InCuNi2 (space group #38) by PET-OMat-S (machine-learned potential) → VRH shear modulus G 47.64 GPa, Young's modulus E in the Hill approximation 128.4 GPa
Ga2InN3 (space group #156) by DFT-PBEsol → VRH shear modulus G 79.30 GPa, Young's modulus E in the Hill approximation 204.8 GPa, stiffness matrix element C11 286.6 GPa, stiffness matrix element C12 102.4 GPa, stiffness matrix element C13 87.53 GPa